{"compound": "Ag6S2Se", "space_group": "No. 139", "method": "PBEsol", "volume [Å³/atom]": 19.5}
{"compound": "PtZrS3Te", "space_group": "No. 156", "method": "rVV10", "bulk modulus [GPa]": 41}
{"compound": "ScYSrTe4", "space_group": "No. 10", "system": "+1.6% isotropic strain within the (001) plane", "method": "HSE06", "longest distance from Y to its first shell of neighbours [Å]": 3.094, "strain normal to the (001) plane [%]": -1.325}
{"compound": "Mg2C3", "space_group": "No. 58", "system": "-1.2% isotropic strain within the (001) plane", "method": "r2SCAN", "longest distance from C to its first shell of neighbours [Å]": 1.321, "strain normal to the (001) plane [%]": 1.036}
{"compound": "ZnPd3", "space_group": "No. 221", "system": "+1.5% isotropic strain within the (001) plane", "method": "HSE12", "calculated band gap [eV]": 0.00}
{"compound": "SeICl", "space_group": "P1", "method": "r2SCAN+D3(BJ)", "lattice constant a [Å]": 5.656, "lattice constant c [Å]": 6.511, "density [g/cm³]": 3.653, "mean distance to the nearest neighbour [Å]": 2.462}
{"compound": "W4TaHf", "space_group": "No. 65", "system": "in the TiTaW4 lattice", "method": "optB88-vdW", "density of states within about 0.2 eV of the Fermi level [states/eV per atom]": 0.569}
{"compound": "Al4ZnRh", "space_group": "No. 141", "method": "SevenNet-0 (machine-learned potential)", "remark": "without LO-TO splitting", "highest zone-center phonon [cm-1]": 347}